Calculated properties

Task: estimate the r2SCAN+rVV10 with HSE06 band edges result for Fm-3m KBr(110) on P63mc CdSe(10-10), fit 2.
Answer: band offset VBM(KBr) − VBM(CdSe) -1.64 eV and band offset CBM(KBr) − CBM(CdSe) 2.42 eV

Task: estimate the r2SCAN+rVV10 with HSE06 band edges result for P-3m1 SnS2(0001) on P63/mmc BN(0001).
Answer: band offset VBM(SnS₂) − VBM(BN) -0.601 eV and band offset CBM(SnS₂) − CBM(BN) -3.83 eV